{"formula": "RaZnAsF", "sg": "P4/nmm", "case": "temperature: 300", "xc": "Boltzmann equation in PET-MAD, on a structure that the potential relaxed and DFT didn't", "coherence fraction κC/κL at 300 K (MLIP, BTE) [%]": 5, "fraction of the scattering of heat-carrying phonons arising from four-phonon (4ph) processes at 300 K in a Boltzmann transport calculation with a machine learning interatomic potential (MLIP) [%]": 14, "phonon MFP at 50% of cumulative κL at 300 K from the Boltzmann transport equation with an MLIP [nm]": 14.4}
{"formula": "cesium bismuth fluoride (CsBi2F7)", "sg": "#35", "xc": "DFT (r2SCAN)", "average volume per atom [Å³/atom]": 19}
{"formula": "antimony selenoiodide (SbSeI)", "sg": "#12", "xc": "r2SCAN+D4", "magnetic moment per atom [Bohr magnetons per atom]": 0.0}
{"formula": "ZrS3", "sg": "P21/m", "xc": "HSE06+D3", "average volume per atom [Å³/atom]": 20}